Calculated properties

a mean-field microkinetic model on RPBE//rev-vdW-DF2 (worse than guessing on published processes) predicts that thermal ALD of W on W(110) from WH2Cp2, then CH3CH(CH3)OH (doses: 10 Pa for 2 s then 100 Pa for 10 s, with 5 s purges) (remark: this model missed its lab check; the precursor already loosens a ligand as it lands; the model has no sink for the precursor's carbon, so any that stays limits growth; no growth of W, with solid C favoured; that may be false, as this functional puts deposition too far uphill) has a net growth per cycle (GPC) of W at 100 °C of 0.00 atoms/nm², a net growth per cycle (GPC) of W at 200 °C of 0.00 atoms/nm², a net growth per cycle (GPC) of W at 300 °C of 0.00 atoms/nm² and a net growth per cycle (GPC) of W at 400 °C of 0.00 atoms/nm².